Computed values

Compound	Space group	System	Functional	Remark	Result
ordered Hf0.5Zr0.5O2	Pc, #7	Y atom occupying a Hf lattice site complexed with a W atom occupying a Hf lattice site (Y_{Hf}–W_{Hf}), polar orthorhombic phase, Hf and Zr in alternate (001) planes, charge 0, spin 1/2, about C1 symmetry, nucleus: O with 1 W at 2.00 Å, 2 Zr at 2.15 to 2.27 Å and 1 Hf at 2.36 Å, 2.0 Å from the atom with the most spin	HSE06	-	¹⁷O A-tensor eigenvalue of smallest magnitude 4.77 MHz; principal component of A(¹⁷O) with the second-largest magnitude -6.67 MHz; ¹⁷O HFC principal value Aii (greatest in magnitude) 7.44 MHz; core contribution to the ¹⁷O Fermi contact term 0.78 MHz
Cl diffusion in bulk Ir	-	-	r2SCAN+rVV10	the same calculation in r2SCAN missed its lab check	activation energy for diffusion (including any defect formation energy) 3.30 eV
β-Si3N4	P63/m, #176	Si on the N site complexed with a Hf atom occupying a Si lattice site (Si_{N}–Hf_{Si}), charge +3, on the N site with 3 Si at 1.73 to 1.74 Å, atom: Hf with 6 N at 2.48 to 2.64 Å and 4 Si at 2.56 to 2.95 Å, part of the defect	r2SCAN ΔSCF	such values missed their lab check, which had only other elements; the frozen core may make Hf's shifts 10 to 20% too large	ΔEB(Hf 4f) relative to Hf_Si (q = 0) 2.26 eV; initial-state contribution to the Hf 4f core-level shift relative to substitutional Hf on the Si site in charge state 0 2.89 eV; final-state contribution to the Hf 4f core-level shift relative to Hf on the Si site in charge state 0 -0.63 eV
hexagonal TaN	P-62m, #189	vacancy-mediated Fe diffusion, substituting for Ta, as a complex with a vacant Ta site	PBEsol on r2SCAN geometries	the same calculation in r2SCAN missed its lab check; may not be converged with the cell's size	diffusion activation energy at constant vacancy concentration 3.87 eV
Y-V co-doped m-HfO2 (P21/c), 3.12 cat% Y and 3.12 cat% V	-	stress-free, Hf30YVO64 SQS supercell, one configuration	LDA	-	⟨ε^S⟩, static relative permittivity 18.8; minimum principal static dielectric constant (clamped, constant strain) 14.9; intermediate principal static dielectric constant (strain-clamped) 19.7; highest principal static relative permittivity at constant strain 21.7
amorphous In-Ga oxide (In:Ga = 2:1)	-	108 O atoms, defect-free, quenched sample 3	HSE06 on r2SCAN geometries	such values missed their lab check; a learned potential made the glass	site-averaged absolute value of C_Q for ¹⁷O (all O sites) 3.71 MHz; mean absolute ¹⁷O C_Q of the 52 OM3 sites (M = metal) 4.97 MHz; mean absolute ¹⁷O C_Q of the 54 OM4 sites (M = metal) 2.55 MHz
aqueous conversion of [TaO(C2H4NO2)2(OH)2]⁻ (pentagonal bipyramidal, singlet, ligand bound by 2 amine N and 2 carboxyl O) to [TaO(C2H4NO2)(C2H5NO2)(OH)3]⁻ (octahedral, singlet, ligand bound by 1 amine N and 1 carboxyl O, protonated at amine N)	-	balanced by liquid water; ligand, in any protonation state: glycinate	LC-ωPBE-D3(BJ)/SMD//B3LYP-D4 with no outer waters	not checked against measurements	ΔG°(25 °C) 27.7 kJ/mol
tetragonal perovskite PbTiO3	-	Ir atom occupying a Ti lattice site (Ir_{Ti})	r2SCAN	the spin is unsure	number of unpaired spins in charge state +2 3; number of unpaired spins in charge state +1 2; number of unpaired spins in charge state 0 1; number of unpaired spins in charge state -1 0.0; μ_Ir in the PAW sphere at defect charge state q = +2 1.40 μB; μ_Ir in the PAW sphere at defect charge state q = +1 1.04 μB
zincblende GaP	F-43m, #216	Ag atom occupying a Ga lattice site (Ag_{Ga}), total magnetic moment 2 μB for q = 0 and 1 μB for q = -1	DD-r2SCAN	the spin is unsure	charge-state transition level (0/−) referenced to the VBM 0.52 eV; charge-state transition level (0/−) under the CBM 1.83 eV
exchange reaction TaH2Br3(g) + SiH4(g) → TaH3Br2(g) + SiH3Br(g)	-	-	CCSD(T)//ωB97X-D3(BJ)	not checked against measurements	ΔH of reaction at 298 K 70.7 kJ/mol
WN	Pm-3m	Cr on W's site	PBEsol on r2SCAN geometries	-	atomic magnetic moment of chromium 0.61 μB
isolated gallium adatom on an unsupported 2H-MoTe2 monolayer	-	-	r2SCAN+rVV10	such values missed their lab check	charge-state transition level (+/0) referenced to the VBM 0.82 eV; charge-state transition level (+/0) under the CBM 0.36 eV; (+1/0) transition level referenced to vacuum -4.26 eV; charge-state transition level (0/−) referenced to the VBM 1.36 eV; charge-state transition level (0/−) under the CBM -0.18 eV; (0/-1) transition level referenced to vacuum -3.72 eV